First-principles data

Crystal	System	Functional	Remark	Result
beta-Ga2O3	complex of an interstitial hydrogen atom and interstitial oxygen, M_tot = 0 μ_B at q = +1, M_tot = 1 μ_B at q = 0	r²SCAN	a lower electronic state was found; one charge is never the lowest (negative U); such values missed their lab check	E_rel (q = +1, from the q = 0 geometry) 2.39 eV
GaN	complex of substitutional aluminum on the gallium site and a vacancy on the nitrogen sublattice, M_tot = 1 μ_B at q = +2, M_tot = 0 μ_B at q = +1	HISS	one charge is never the lowest (negative U); the pair isn't bound at some charges; such values missed their lab check	E_rel (q = +2, from the q = +1 geometry) 0.97 eV; mean number of phonons emitted (Huang–Rhys factor) on relaxing in charge state +2 from the charge +1 geometry 36; effective phonon frequency ħΩ for charge state +2 in the +2/+1 configuration coordinate diagram 24 meV; E_rel (q = +1, from the q = +2 geometry) 1.05 eV; mean number of phonons emitted (Huang–Rhys factor) on relaxing in charge state +1 from the charge +2 geometry 35; effective phonon frequency ħΩ for charge state +1 in the +2/+1 configuration coordinate diagram 27 meV